DFT-r2SCAN predicts that largely disordered CdTc on amorphous HfSiO4 with 2 O/nm² between them (remark: a learned potential made the glass; this method failed its lab check) has an eWF of 4.759 eV. DFT-r2SCAN predicts that the Y3Ga/a-HfO2 interface (remark: a learned potential made the glass; this method failed a lab check: effective work function on HfO₂) has an eWF of 3.217 eV. DFT-r2SCAN gives largely disordered AgPb on amorphous ZrO2 with 7 O/nm² between them (remark: a learned potential made the glass; this method failed its lab check) an eWF of 4.811 eV. DFT-r2SCAN predicts that the crystalline MoZr/a-ZrO2 interface (remark: a learned potential made the glass; this method failed its lab check) has an eWF of 3.860 eV.